Calculated properties

Ho/BAs (001) Schottky junction
functional: DFT-r2SCAN
areal energy density of the interface: -1.71 J/m2

Ba/In2AsP (001) Schottky junction
functional: DFT-r2SCAN
areal energy density of the interface: -3.07 J/m2

MoSi2 on Cd2SeTe(001)
functional: DFT-r2SCAN
areal energy density of the interface: 1.97 J/m2

TaB2 on InAs(001)
functional: DFT-r2SCAN
areal energy density of the interface: 1.33 J/m2

CoSi2 on BeTe(001)
functional: DFT-r2SCAN
areal energy density of the interface: 1.61 J/m2

MoSi2/Si (110) Schottky junction
functional: DFT-r2SCAN
areal energy density of the interface: 1.75 J/m2

Re on BAs(001)
functional: DFT-r2SCAN
areal energy density of the interface: 1.38 J/m2

interface between gold and rhenium
functional: DFT-r2SCAN
excess energy per unit interface area: 1.24 J/m2
W_sep: 2.39 J/m2

Li on Si(111)
functional: DFT-r2SCAN
areal energy density of the interface: -0.518 J/m2

Sb/In2AsP (110) Schottky junction
functional: DFT-r2SCAN
areal energy density of the interface: 0.562 J/m2

Au on CdSe(000-1)
functional: DFT-r2SCAN
areal energy density of the interface: 0.561 J/m2

TiAl on BeTe(001)
functional: DFT-r2SCAN
areal energy density of the interface: 0.725 J/m2

TiSi2/InAs (110) Schottky junction
functional: DFT-r2SCAN
areal energy density of the interface: 1.29 J/m2

Rh2Si on InAs(110)
functional: DFT-r2SCAN
areal energy density of the interface: 0.983 J/m2

PtGe/SiGe (110) Schottky junction
functional: DFT-r2SCAN
areal energy density of the interface: 0.379 J/m2

Ta5Si3/Ge (001) Schottky junction
functional: DFT-r2SCAN
areal energy density of the interface: 1.40 J/m2

Er/BeTe (110) Schottky junction
functional: DFT-r2SCAN
areal energy density of the interface: -2.36 J/m2

Re on Si(001)
functional: DFT-r2SCAN
areal energy density of the interface: 0.995 J/m2

Bi on Ge(110)
functional: DFT-r2SCAN
areal energy density of the interface: 0.532 J/m2

Ti/InAs (001) Schottky junction
functional: DFT-r2SCAN
areal energy density of the interface: -0.983 J/m2

CaSi/InAs (001) Schottky junction
functional: DFT-r2SCAN
areal energy density of the interface: -0.483 J/m2

Hf3Si2/BAs (001) Schottky junction
functional: DFT-r2SCAN
areal energy density of the interface: 0.484 J/m2

Ta/BeTe (001) Schottky junction
functional: DFT-r2SCAN
areal energy density of the interface: 1.14 J/m2

WC/InAs (110) Schottky junction
functional: DFT-r2SCAN
areal energy density of the interface: 2.29 J/m2